Simulation summary

Compound & Symmetry & Theory & Remark & Result \\
\hline
Co-Sn compound Co2Sn3 & P-3m1 & DFT-r2SCAN & - & density of states N(E) averaged over approximately E_F ± 0.2 eV 0.454 states/eV per atom \\
V-Zn-Cd-Al compound VZnCd2Al3 & C2/m & SevenNet-l3i5 (machine-learned potential) & - & E_form -0.02 eV per atom \\
Co2BC3 & Fmmm & DFT-r2SCAN & doubtful; without LO-TO splitting & ω_max(Γ) 1357 cm^-1 \\
In4Al2N3As3 & P3m1 & DFT-r2SCAN & - & lattice constant a 3.791 angstrom; length of lattice vector c 18.96 angstrom; calculated density 5.491 g/cc; avg. NN distance r_NN 2.218 angstrom; shortest N–X distance (X in the first shell) 1.841 angstrom; maximum first-shell bond length around nitrogen 2.267 angstrom \\